{"formula": "Al4P3As", "sg": "P-4m2", "case": "+2% biaxial strain in the (001) plane, other dimensions held", "xc": "GFN1-xTB (tight binding)", "strain energy Es [meV atom⁻¹]": 7.825, "average in-plane stress (σxx + σyy)/2 (tensile > 0) [GPa]": 2.701}
{"formula": "orthorhombic Ca2InNi2", "sg": "Immm", "xc": "LDA", "ΔEf [eV per atom]": -0.28}
{"formula": "LiBa2TiO6", "sg": "Fm-3m", "xc": "SOGGA", "remark": "doubtful", "bulk elastic modulus [GPa]": 91}
{"formula": "monoclinic Sc4BiTe4", "sg": "C2/m", "xc": "HSE03", "calculated Eg [eV]": 0.00}
{"formula": "orthorhombic ordered Mg0.25Cd0.25Zn0.5Se", "sg": "Amm2", "xc": "MACE-MPA-0 (machine-learned potential)", "bulk elastic modulus [GPa]": 48}
{"formula": "Rh2ZnIn", "sg": "P4/mmm", "xc": "HSE06", "V/N [Å3/atom]": 14.8}
{"formula": "tetragonal Sr3AsClBr2", "sg": "P4/mmm", "xc": "PET-MAD-S 1.6 (machine-learned potential)", "ΔEf [eV per atom]": -2.26}
{"formula": "tetragonal NiAu2In", "sg": "P4/mmm", "xc": "r2SCAN", "electrical resistivity at 300 K [micro-ohm cm]": 18.5}